Computed values

tetragonal BaAl$_{2}$SnO$_{6}$ (P4/mmm, #123) by revTPSS => mean atomic volume 11 Å³/atom
monoclinic Ba$_{2}$Cu$_{2}$Cd$_{2}$S$_{5}$ (C2/m, #12) by r²SCAN => directionally averaged hole effective mass (harmonic mean) 0.728 m_0, arithmetic mean of the Voigt and Reuss shear moduli 23.53 GPa, E$_{Hill}$ 60.92 GPa, Poisson's ratio from the Hill-averaged bulk and shear moduli 0.295, longitudinal sound velocity v$_{l}$ (polycrystalline) 3.969 km/s